{"compound": "trigonal N1 S2 Y3", "space_group": "P-3m1", "method": "r²SCAN", "L* value": 74, "color coordinate a*": 12, "yellowness (b*)": 73, "C* (CIELAB color)": 74}
{"compound": "orthorhombic Cs1 Hg1 Te2", "space_group": "Cccm", "method": "r2SCAN+rVV10", "L* value": 61, "color coordinate a*": -6, "yellowness (b*)": 4, "C* (CIELAB color)": 7}
{"compound": "Sc2MoAg", "space_group": "P4/mmm", "method": "r²SCAN", "L* value": 77, "color coordinate a*": 3, "yellowness (b*)": 2, "C* (CIELAB color)": 3}
{"compound": "orthorhombic Hf1 In1 Mg1 Zn1", "space_group": "Pmmm", "method": "r²SCAN", "L* value": 77, "color coordinate a*": 1, "yellowness (b*)": 2, "C* (CIELAB color)": 2}
{"compound": "rhombohedral Ni1 O2 Rh1", "space_group": "R-3m", "method": "r2SCAN+U", "L* value": 80, "color coordinate a*": 4, "yellowness (b*)": 21, "C* (CIELAB color)": 21}
{"compound": "orthorhombic Ca4 Co1 Sn8", "space_group": "Pmm2", "method": "r²SCAN", "L* value": 82, "color coordinate a*": 1, "yellowness (b*)": 6, "C* (CIELAB color)": 6}
{"compound": "orthorhombic Cu3 Rh1 Y2", "space_group": "Fmmm", "method": "r²SCAN", "L* value": 80, "color coordinate a*": 1, "yellowness (b*)": 1, "C* (CIELAB color)": 1}
{"compound": "Mg3Ir2PdIn3", "space_group": "P-62m", "method": "r²SCAN", "L* value": 79, "color coordinate a*": 3, "yellowness (b*)": 7, "C* (CIELAB color)": 8}
{"compound": "orthorhombic Pd1 Rh2 Zn3", "space_group": "Cmmm", "method": "r²SCAN", "L* value": 78, "color coordinate a*": 0.00, "yellowness (b*)": 1, "C* (CIELAB color)": 1}
{"compound": "tetragonal Ca5 Ni3", "space_group": "I4/mcm", "method": "r²SCAN", "L* value": 79, "color coordinate a*": 1, "yellowness (b*)": 1, "C* (CIELAB color)": 2}
{"compound": "hexagonal Al1 Mg1 Y1", "space_group": "P-62m", "method": "r²SCAN", "L* value": 83, "color coordinate a*": -4, "yellowness (b*)": 5, "C* (CIELAB color)": 6}
{"compound": "type-I clathrate Ba4Si23", "method": "r²SCAN", "L* value": 64, "color coordinate a*": -1, "yellowness (b*)": -15, "C* (CIELAB color)": 15}